1. K2Ni2P3O12 (space group No. 19): r2SCAN modulus of rigidity 63 GPa, elastic modulus (E) 155 GPa
2. MnV8Hf3 (space group No. 115): PBEsol largest site-resolved magnetic moment 2.05 μ_B, Js 0.00 T, spin polarization ratio at the Fermi energy (absolute value) 0.00 %, energy change from FM to the most stable non-FM ordering -5 meV per magnetic atom
3. Sr7Sn(BO3)6 (space group R-3): HSE06 calculated bandgap 5.7 eV
4. RhLu3O6 (space group No. 206): r²SCAN+rVV10 ΔEf -3.1 eV/atom